Calculated properties

r2SCAN+rVV10 gives C8H20NiO4P2S4 (P21/c) a calculated smallest direct gap of 1.67 eV.

r2SCAN+U+rVV10 predicts that Al2TiBr8 (C2/c) has a convex hull distance ΔE_hull of 0.0 meV per atom and a ρ_calc of 3.67 g/cm3.